Compound  Symmetry  Functional  Bulk modulus [GPa]
Co2HfP2  #164  PET-OMat-S (machine-learned potential)  177